First-principles data

Compound; Symmetry; Case; Theory; WF [eV]
TiVGe; I4/mmm; (001) surface, 20.8 Å film; DFT (PBEsol); 3.56